Calculated properties

InGa3Se4 (space group Pmm2), P substituting for Se (site 2 of 4), 1 in 16; r²SCAN+rVV10 (remark: doubtful: it includes the strain energy of another functional's geometry); substitution energy 1.73 eV
Mg-Sc-Pd-Cu compound MgSc4PdCu2 (space group No. 166), (11-20) face, 7.0 Å film; r2SCAN meta-GGA; surface energy 1.28 J/m2